Computed values

[DFT (PBEsol)] NiPd2CoFe4 [#139], (001) in-plane biaxial strain of +2.4%: strain perpendicular to the (001) plane = -2.830 %